First-principles data

formula, case, functional, remark, ¹¹⁵In quadrupolar coupling constant C_Q [MHz]
amorphous InGaZnO4 quenched at 3 K/ps, "In atom (bonded to 5 O; to 6 O without the defect; 2.36 Å from the defect) at an O vacancy (charge 0; the missing O was bonded to 2 In and 1 Ga; nearest metals Ga at 1.6 Å, In at 1.8 Å, In at 2.4 Å, Ga at 3.3 Å and Zn at 3.4 Å)", HSE06 on r2SCAN geometries, "such values missed their lab check, which had only other elements; a learned potential made the glass", -356
"In-Ga-Zn oxide (amorphous, 4:2:3 metal atomic ratio)", "In atom (bonded to 5 O; to 6 O without the defect; 2.22 Å from the defect) at an O vacancy (charge 0; the missing O was bonded to 3 In; nearest metals In at 1.6 Å, In at 2.0 Å, In at 2.2 Å, Ga at 3.0 Å and Zn at 3.2 Å)", HSE06 on r2SCAN geometries, "such values missed their lab check, which had only other elements; a learned potential made the glass", -311